First-principles data

Task: estimate the HSE06 hybrid DFT result for Ti3Ta (Cmcm).
Answer: formation energy 0.06 eV/atom

Q: What does DFT-LDA give for Tl2MgGeS4 (I-42m)?
A: The V/N is 22.7 Å³/atom.

Q: What does r2SCAN+D4 give for CsGaF4 (P4/mmm)?
A: The ε(0) is 7.7.

Q: What does DD-RSH-CAM give for Cd2ZnTe3 (Cmc21)?
A: The theoretical minimum vertical band gap is 2.011 eV.

Q: What does r2SCAN meta-GGA give for LuZrTaO6 (P42nm)?
A: The minimum optical phonon frequency ω_min at the Γ point (imaginary modes negative) is 66.65 cm^-1, the ⟨ε_∞⟩ is 4.609, the n_avg (long-wavelength limit, mean over directions) is 2.147 and the birefringence (n_e − n_o) is 0.104.

Task: estimate the PET-OMat-S (machine-learned potential) result for LaYAg2 (P4/mmm).
Answer: bulk elastic modulus 56 GPa

Q: What does HSE06 hybrid DFT give for In4P3Sb (Pmm2)?
A: The theoretical minimum vertical band gap is 0.591 eV, the arithmetic mean of the Voigt and Reuss shear moduli is 31.83 GPa, the VRH Young's modulus is 81.43 GPa, the Poisson's ratio (Voigt–Reuss–Hill average) is 0.279, the calculated Vickers hardness (empirical relation) is 4.806 GPa and the polycrystalline longitudinal elastic wave velocity v_l is 4.542 km s⁻¹.

Q: What does MACE-MPA-0 (machine-learned potential) give for HfPdCuSi2 (I-4m2)?
A: The arithmetic mean of the Voigt and Reuss shear moduli is 62.66 GPa, the VRH Young's modulus is 166.9 GPa, the elastic constant C11 is 206.3 GPa, the elastic constant C12 is 132.2 GPa, the elastic constant C13 is 134.9 GPa and the elastic constant C33 is 288.9 GPa.